Computed values

Formula; System; Method; Remark; Result
AlAs; Cr on the Al site, spin magnetic moments of 3 and 4 μB in charge states 0 and -1, respectively; HISS; such values missed their lab check; "lattice relaxation energy in charge state 0, starting from the relaxed structure of charge state -1 0.20 eV; S (q = 0, from the q = -1 geometry) 11; ħω_eff, charge state q = 0, along the 0/-1 configuration coordinate 17 meV; lattice relaxation energy in charge state -1, starting from the relaxed structure of charge state 0 0.20 eV; S (q = -1, from the q = 0 geometry) 11; ħω_eff, charge state q = -1, along the 0/-1 configuration coordinate 17 meV"
Si; substitutional Zn atom neighboring a substitutional Ge atom, spin magnetic moments of 1 and 0 μB in charge states -1 and -2, respectively; HSE; such values missed their lab check; "lattice relaxation energy in charge state -1, starting from the relaxed structure of charge state -2 0.14 eV; S (q = -1, from the q = -2 geometry) 6.3; ħω_eff, charge state q = -1, along the -1/-2 configuration coordinate 22 meV; lattice relaxation energy in charge state -2, starting from the relaxed structure of charge state -1 0.18 eV; S (q = -2, from the q = -1 geometry) 6.8; ħω_eff, charge state q = -2, along the -1/-2 configuration coordinate 27 meV"
amorphous SiO₂ with 4.1 OH groups/nm²; "O atom (in C3H7O2V; bonded to C and V; accepting an H bond from O) of the adsorbed product of the step O-H* + O-VO(OiPr)2* → (O)2VO(OiPr)* + iPrOH (earlier: VO(OiPr)3 binds at O-H and loses OiPr as iPrOH), coverage = 0.69/nm2"; PBEsol ΔSCF on r2SCAN+rVV10 geometries; "its lab check passed, but had no case like this; one small patch, and a learned potential made the glass; the surface is metastable, as it has a lower form; the product may have lower forms"; "O 1s BE (vs. E_vac of the adsorbate-free surface, one-point calibration to experiment) 538.07 eV; O 1s relative binding energy (substrate line set to zero) -0.09 eV"
bare Ta(110); ordered monolayer of the alkyne C8H6 (R-C≡CH → RCC* + ½ H2, R = phenyl), 3.72 molecules per nm², 2 per cell; rev-vdW-DF2; this kind of calculation missed its lab check; SAM thickness (uncoated surface's top atom to molecules' top atom, H atoms excluded) 5.5 Å
β-Si3N4(0001) with 6.0 NH2 and 6.0 NH per nm²; band of the N-H stretch of weakly hydrogen-bonded NH bonded to Hf and Si (one mode per cell) at the reacting site before the step N-Hf(NH2)(NEtMe)2* + NH3 → N-Hf(NH2)2(NEtMe)* + HNEtMe (earlier: Hf(NEtMe)4 binds at N-H and loses NEtMe as HNEtMe, then NH3 replaces the grafted group's NEtMe with NH2, releasing HNEtMe), 1.5 nm² cell; GGA-PBEsol; such values missed their lab check in r2SCAN+rVV10; band position (harmonic approximation) 3418 1/cm
short-circuited TiB₂(0001)/Pca2_1-HfO₂(001)/TiB₂(0001) heterostructure with each electrode terminated by its Ti plane; 8 cation layers thick, AlB₂-type TiB₂ strained to match the film, single domain with abrupt interfaces, polarization relative to cubic fluorite, layers numbered along the polarization direction; r2SCAN+rVV10; not checked against measurements; "cation ⟨q_Bader⟩ in cation layer 7 2.61 e; cation ⟨q_Bader⟩ in cation layer 8 1.76 e"
gaseous Mn(CF3)(CO)5; name: pentacarbonyl(trifluoromethyl)manganese; binary-encounter-Bethe (BEB) theory on G0W0 levels//ωB97X-D3(BJ); not checked against measurements; "peak electron-impact TICS 23.3 Å²; incident electron energy at maximum ionization cross section 103 eV"
the reaction Rh(EtCp)(CO)2(g) + 0.1786 CH3CH2OH(g) → Rh(s) + 5/7 cyclo[C(CHCH3)CHCHCHCH](g) + 2.179 CH2CO(g); -; rev-vdW-DF2; this method missed its lab check, putting depositions too far uphill; "ΔE_elec of reaction 2.79 eV; reaction free energy ΔG(T = 200 °C, pi = 1 bar for each gas) 1.21 eV; reaction free energy ΔG(T = 300 °C, pi = 1 bar for each gas) 0.93 eV; reaction free energy ΔG(T = 400 °C, pi = 1 bar for each gas) 0.65 eV"
GaN; Ga vacancy neighboring Be on the Ga site, q = -1, S = 3/2, approximately C1 symmetry; r2SCAN on HSE06 geometries; -; "sum of Be atomic spin populations -0.01 electrons; sum of Ga atomic spin populations -0.05 electrons; sum of N atomic spin populations 3.05 electrons"
aqueous cleavage of the Si-Ge bond of Si(OH)2-Ge on an edge of a ten-atom cage cut from silicon and capped with H, as on a (100) face, with Si elsewhere (a cluster model of SiGe) by HF; 3 additional explicit waters, etchant concentration 1 mol/L, associative mechanism, alternative to the lowest-energy path located; r2SCAN-D4/SMD//B3LYP-D4; "this method missed its lab check; ωB97M-V's barriers for Ge and SiGe are far above those from measured etch rates"; Gibbs free energy barrier at 25 °C (largest rise from the reactants or any preceding minimum) 56.8 kJ mol⁻¹
Si₄O₅N₂ film on the Si(001) substrate; "Si atom (bonded to 1 N at 1.74 Å and 3 Si at 2.34 to 2.51 Å; bonded to the added N; 1.1 Å into the Si from the interface) at an O vacancy with added NH (charge 0; 0.2 Å into the amorphous Si4O5N2 from the interface) in a stack"; PBEsol ΔSCF on HSE06 geometries; "atoms' shifts narrowly missed their lab check; one small model of the interface; the frozen core made Si's shifts 12% too large in test molecules"; "XPS binding-energy shift of Si 2p from the same atom's defect-free value -0.39 eV; Si 2p chemical shift due to initial-state effects, relative to the same atom in the defect-free system -0.34 eV; Si 2p ΔBE, final-state part (with defect minus without, same atom) -0.05 eV"
amorphous oxide with a metal composition of In:Ga:Zn = 1:3:6; "Zn atom (bonded to 4 O; 2.96 Å from the defect) at interstitial H (charge -1; as a hydroxyl; nearest metals Ga at 2.3 Å, Zn at 2.3 Å, Zn at 2.6 Å, Zn at 2.7 Å and Zn at 2.8 Å)"; HSE06 on r2SCAN geometries; "such values missed their lab check; a learned potential made the glass; metals trap two of the electrons, and in HSE06 such forms are almost never as stable as charge +1; the sign means little, as η is near 1"; ⁶⁷Zn NQCC (C_Q) -15.3 MHz